Calculated properties

## m-ZrO2(-111) surface hydroxylated with 4.5 bridge-bonded OH per nm², reaction O-H* + TaCl5 → O-TaCl4* + HCl (first ligand exchange), 1.33 nm² cell
rev-vdW-DF2//r2SCAN+rVV10 results
remark: not checked against measurements
reaction energy from separated reactants to separated products: -2.08 eV
energy of the separated products relative to the separated reactants, at the best site found: -2.23 eV

## amorphous SiO2 surface with an OH density of 4.1 nm⁻², etch step (*O)2SiF2 + HF(g) → (*O)SiF3 + *OH (HF breaking the Si-O back bond, with a neighbouring group of the surface as the proton's relay), at a site where one Si atom starts bonded to F at 1.58, F at 1.58, O at 1.59, O at 1.61 Å, 1.45 nm² cell
r2SCAN+rVV10 results
remark: not checked against measurements; one patch of a glass that a learned potential made; one site of one small amorphous model; the surface is metastable, as it has a lower form
ΔE_rxn (separated reactants → product): -0.40 eV
reaction energy ΔE = E(product) − E(separated reactants), most favorable site found: -0.55 eV

## reaction Hf(N(CH3)2)3(Cp)* → Hf(N(CH3)2)2(Cp)* + N(CH3)2* on Hf/N-terminated HfN(100)
optB88-vdW//rev-vdW-DF2 results
remark: this method puts whole depositions too far uphill
reaction energy E_rxn, non-interacting separate adsorbates: -0.97 eV

## AlH2Cl* → AlH2* + Cl* on Al/Cu-terminated θ-CuAl2(101)
optB88-vdW//rev-vdW-DF2 results
remark: this method puts whole depositions too far uphill
reaction energy E_rxn, non-interacting separate adsorbates: 0.11 eV

## elementary step CHCHCHCHCCHCH* → CHCHCHCHC* + C2H2* over Al/Cu-terminated η2-CuAl(001) with lattice axes ordered b < c < a
r2SCAN+rVV10//rev-vdW-DF2 results
remark: not checked against measurements
reaction energy E_rxn, non-interacting separate adsorbates: 0.52 eV

## zinc-blende ZnS(110) with one H2S per top-layer Zn, one third dissociated into SH and H, etch step *Zn + *SH + HF(g) + HF(g) → *Zn-F + HF(g) + H2S(g) (HF turning SH into H2S, with a second HF as the proton's relay), 1.22 nm² cell
HSE06-D3(BJ)//r2SCAN+rVV10 results
remark: not checked against measurements; other bonds change too; the reference surface relaxed to a lower form
reaction energy from the separated reactants to the separated products: 1.20 eV

## Ru(10-10) bearing 6.5 terrace Cl per nm², etch step *RuOCl + *Cl → RuOCl2(g) (the Ru is an adatom, and takes Cl from the terrace), 0.92 nm² cell
r2SCAN+rVV10 results
remark: not checked against measurements; r2SCAN+rVV10's magnetism here may be an artefact
ΔE_rxn (to adsorbed products): 0.38 eV
reaction energy to the adsorbed product in its most stable configuration found: 0.31 eV

## the reaction Ti(N(CH3)2)2(NH3)(Cp)* → Ti(N(CH3)2)(NH3)(Cp)* + N(CH3)2* on N/Ti-terminated TiN(100)
optB88-vdW//rev-vdW-DF2 results
remark: this method puts whole depositions too far uphill
reaction energy E_rxn, non-interacting separate adsorbates: -0.20 eV

## amorphous HfSiO4, reaction Si-O + H2S → Si-SH + H-O of one molecule with one Si-O bond, lowest found in a search over such bonds
r2SCAN on r2SCAN+rVV10 geometries results
remark: the same calculation in r2SCAN+rVV10 missed its lab check on reaction energies; a learned potential made the glass; the search is unsure in glasses with a metal; the attacked bond doesn't fully break
energy of the product minus that of the free molecule plus the empty glass: 0.15 eV

## surface dissociation step CH3CHCHC* + * → CH3CCHC* + H* on Co/Si-terminated CoSi2(110)
rev-vdW-DF2 results
remark: not checked against measurements
reaction energy E_rxn, non-interacting separate adsorbates: 0.06 eV

## the reaction H2O* + F* → HF* + OH* on Rh(100)
rev-vdW-DF2 results
remark: not checked against measurements
reaction energy E_rxn, non-interacting separate adsorbates: 0.14 eV

## Ge(111), with one F on each top Ge atom, etch step (*Ge)GeF3 + F(g) → *Ge• + GeF4(g) (F• breaking the last Ge-Ge back bond; once the site has reacted with 2 F2), 1.25 nm² cell
RPBE//r2SCAN+rVV10 results
remark: not checked against measurements; an adsorbed atom starts beneath the surface; its electronic state is in doubt
energy change from the separated reactants to the products as adsorbed, desorption not included: -3.76 eV
E_des(product): -0.33 eV

## x = 1.75 composition of a-SiOₓ modeled by Si40O70, reaction Si-O + HCl → Si-Cl + H-O of one molecule with one Si-O bond, lowest found in a search over such bonds
rev-vdW-DF2 on r2SCAN+rVV10 geometries results
remark: the same calculation in r2SCAN+rVV10 missed its lab check on reaction energies; the glass is a bond-switching model
energy of the product minus that of the free molecule plus the empty glass: -0.16 eV

## fluorinated (10-10) facet of wurtzite-phase ZnO carrying 11.9 F per square nanometre, ligand transfer F* + CH3COCl → Cl* + CH3COF, which hands Cl to a top Zn atom (originally bonded to 4 F and 1 O), 1.34 nm² cell
rev-vdW-DF2//r2SCAN+rVV10 results
remark: not checked against measurements; the surface is metastable, as it has a lower form
reaction energy from the separated reactants to the separated products: -0.64 eV
energy change from the separated reactants to the products as adsorbed, desorption not included: -0.87 eV
E_des(product): 0.24 eV

## (0001) surface of β-Si3N4 covered with NH2 (6.0 nm⁻²) and NH (6.0 nm⁻²), reaction N-TaCl4* + N2H4 → N-TaCl3(NHNH2)* + HCl (co-reactant's ligand exchange; following N-H* + TaCl5 → N-TaCl4* + HCl; the grafted Ta is bonded to one N of the surface; one surface proton has also moved), 1.50 nm² cell
r2SCAN+rVV10 results
remark: not checked against measurements; other bonds change too
reaction energy from separated reactants to separated products: 1.12 eV
net energy change for adsorption plus surface reaction, starting from separated reactants and excluding product desorption: 0.14 eV
ΔE_des (gaseous product): 0.98 eV

## bare GaSb(110), etch step XeF2(g) → 2 F (each on 1 Ga) + Xe (near the surface, with no covalent bond to it) (XeF2 breaking its Xe-F bond), 1.58 nm² cell
r2SCAN+rVV10 results
remark: not checked against measurements
ΔE (separated reactants → product): -5.12 eV